Simulation summary

When gaseous In(C9H19N)(C3HF6O)3 (C9H19N has SMILES CC1(C)CCCC(C)(C)N1, C3HF6O has SMILES [O-]C(C(F)(F)F)C(F)(F)F) (from the crystal with space group P21/c, 4 formula units per primitive cell) is calculated with rev-vdW-DF2, the magnitude of the molecular dipole is 9.49 D, the lowest vibrational frequency in the harmonic approximation is 10 cm-1, the mean In-O bond length is 2.051 angstrom and the mean In-N bond length is 2.248 angstrom.

We ran scalar-relativistic r2SCAN on the B–Cs pair (neutral atoms, isolated) (most stable electronic state found, plus sign indicates excess positive charge on the Cs side) (remark: the basis may hold a barely bound electron too tightly) and found that its dipole moment at a separation of 0.15 Å is -4.31 D and its dipole moment at a separation of 0.45 Å is 2.78 D.